Computed values

Nb2VAu2(001) surface (space group I4/mmm), 22.8-Å-thick slab by r2SCAN meta-GGA -> computed energy band gap 0.00 eV
BaSn2O3(001) surface (space group Imma), 15.4-Å-thick slab by DFT-LDA -> ionization energy 4.56 eV
Hf2Zn3In (space group Fmmm), neutral In-on-Hf antisite (next to 2 Hf, 2 In and 10 Zn), 36-atom cell by DFT (PBEsol) -> electronic DOS in a window of about ±0.4 eV centered on the Fermi energy 0.449 states/eV per atom
Fe2GeSi (space group P4/mmm) by r2SCAN meta-GGA (remark: doubtful) -> average v_F 3.713 10⁵ m/s
Ag3Cu2Al3(11-20) surface (space group R3m), 7.1-Å-thick slab by HSE12s (remark: doubtful) -> electronic DOS in a window of about ±0.2 eV centered on the Fermi energy 0.267 states/eV per atom
WIr7 (space group Fm-3m), neutral iridium on the tungsten site, supercell size: 32 atoms, chemical potential limit: W-rich by DFT (PBEsol) -> defect formation enthalpy ΔH_f 1.51 eV
PtNiSb4(110) surface (space group P2/m), 12.6-Å-thick slab by DFT (PBEsol) -> electronic DOS in a window of about ±0.2 eV centered on the Fermi energy 0.320 states/eV per atom
Zr4NiCu (space group I422), hafnium replacing zirconium, site fraction 1/16 by SevenNet-0 (machine-learned potential) -> substitution energy E_sub -0.06 eV
ZrCu2Sn (space group P6_3/mmc), neutral copper on the tin site, supercell size: 32 atoms, reference: pure elements by HSE06 hybrid DFT (remark: doubtful: it includes the strain energy of another functional's geometry) -> defect formation enthalpy ΔH_f 0.64 eV
Zn2TiO4 (space group P4322), Ga substituting for Zn (4-fold site), 1 in 8 by HSE06 hybrid DFT -> computed widest DOS gap near the Fermi level E_F 2.712 eV, computed energy gap between occupied and unoccupied states 1.317 eV, M_tot per cell 1 Bohr magnetons, highest spin moment of any atom 0.356 Bohr magnetons; vs experimental value: undoped Zn2TiO4 (cubic inverse spinel, Fd-3m): optical gap = 3.56 eV (direct Tauc plot, phase assigned within multiphase powder, diffuse reflectance Tauc plot)
AgCuO2(001) surface (space group P2_1/c), 4.8-Å-thick slab by MACE-MPA-0 (machine-learned potential) -> surface energy 0.67 J/m²
YRu6As4 (space group P-6m2), neutral native yttrium interstitial, 33-atom supercell by r2SCAN meta-GGA (remark: doubtful: the average over energy may be far from the value at the Fermi level itself, and can even change the other way) -> electronic DOS in a window of about ±0.4 eV centered on the Fermi energy 0.457 states/eV per atom
BaSr5O6 (space group C2/m) by rigid-ion Morse (force field) (remark: without LO-TO splitting) -> highest Γ-point phonon frequency 458 cm^-1
Ga3AlB4N8 (space group Cm), neutral gallium vacancy (site 1 of 2), supercell size: 32 atoms, reference: pure elements by rVV10 -> defect formation enthalpy ΔH_f 5.07 eV
RuIr(001) surface (space group Pmma), 4.7-Å-thick slab by r2SCAN meta-GGA -> workfunction 5.36 eV
Ca2Cu2Si (space group C2/c) by DFT (PBEsol) -> bulk modulus B_0 63 GPa